Calculated properties

1. AuBiClN (R3m): rev-vdW-DF2 mass density 9.548 g/cc, avg. NN distance r_NN 2.550 angstrom, unit-cell edge length a 3.841 angstrom, c-axis length 18.59 angstrom, average of the 6 shortest interatomic distances from the Au site 2.730 angstrom